DFT results

interstitial Ge atom in a-SiOₓ (x = 1.5), charge 0, mean over cells' lowest sites by DFT (r2SCAN) (remark: this method missed its lab check; the glass is a bond-switching model) => minimum interatomic distance to Ge 2.30 Å
InP [F-43m], Ge_In at the P core of the 90° Shockley partial dislocation, Burgers vector 1/6⟨112⟩, line along ⟨110⟩, glide plane (111), core structure: glide set, with the double-period reconstruction, one defect per 16.7 Å of line by DFT (r2SCAN) => Ge nearest-neighbour distance at the dislocation core (q = +1) 2.34 Å, Löwdin charge on Ge at the dislocation core in charge state +1 0.36 e, distance of the lowest-energy site from the dislocation core centre, charge state +1 6.5 Å, excess Voronoi volume, in the undecorated dislocation core, of the lowest-energy site for defect charge +1 -3.4 %
GaAs [F-43m], Ge on As's site at the Ga core of the 30° Shockley partial, Burgers vector 1/6⟨112⟩, line along ⟨110⟩, glide plane (111), core structure: glide set, with its core atoms paired along the line, one defect per 16.0 Å of line by DFT (r2SCAN) => nearest-neighbor distance of Ge in bulk, q = -1 2.40 Å, Löwdin partial charge of Ge in the bulk for the -1 charge state -0.16 e
Ta [Im-3m], Ge on Ta's site at the 1/2⟨111⟩ 71° mixed dislocation, Burgers vector 1/2⟨111⟩, line along ⟨111⟩, glide plane (110), one defect per 8.5 Å of line by DFT (PBEsol) => nearest-neighbor distance of Ge at the dislocation core 2.57 Å, Löwdin atomic charge of Ge at the dislocation core -0.40 e, core-centre distance of the minimum-energy site 1.4 Å, percentage excess in Voronoi volume at its preferred site in the pristine core -4.4 %